Calculated properties

formula & space group & system & method & remark & result \\
\hline
GaAl$_6$Sb$_4$As$_3$ & R3m, No. 160 & biaxially strained by -1.5% in the (0001) plane & DFT-r2SCAN & - & E(ε) − E(0) 5.358 meV per atom; average in-plane stress (tensile positive) -2.190 GPa \\
TiZrW2C4 & P2/m & - & DFT-r2SCAN & - & volume per atom 10.9 Å^3/atom \\
K$_2$SI$_3$Br$_3$ & Fmm2, No. 42 & - & PBE0 & - & calculated E$_g$ 1.90 eV \\
zirconium triselenide & Cmcm, No. 63 & - & mBEEF & doubtful: it includes the strain energy of another functional's geometry & formation energy from the elements -1.11 eV/atom \\
Zr$_2$CrMnFe$_2$ & Cmcm, No. 63 & - & PET-OMat-S (machine-learned potential) & - & volume per atom 14.5 Å^3/atom \\
MnFe$_3$ & R$\bar{3}$m, No. 166 & - & DFT-PBEsol & - & magnetization M 1.76 μB/atom \\
TaWS$_5$ & C2/c, No. 15 & - & DFT-r2SCAN & - & avg. 1NN shell distance (S site) 2.399 angstrom \\
Mn$_3$Ga$_4$ & Immm, No. 71 & - & PET-OMat-S (machine-learned potential) & - & frequency of the lowest Γ-point optical mode (negative values denote imaginary frequencies) -36.83 cm⁻¹ \\
Zn$_5$MnPt$_6$ & Immm, No. 71 & - & DFT-PBEsol & not the ground state & volume per atom 14.0 Å^3/atom \\
WAlGe & I4mm & - & DFT-HSE06 & without LO-TO splitting & highest optical phonon frequency at Γ 350 cm⁻¹ \\
Ag2ZnSiS2Te2 & Fmm2 & - & DFT-HSE06 & - & lattice parameter a 7.874 angstrom; unit-cell parameter b 8.359 angstrom; lattice constant c 12.36 angstrom; D$_{calc}$ 5.132 g/cm3; mean nearest-neighbor separation 2.386 angstrom \\
Co$_2$AgS$_4$ & Fd$\bar{3}$m, No. 227 & - & DFT-PBEsol & - & volume per atom 15.8 Å^3/atom \\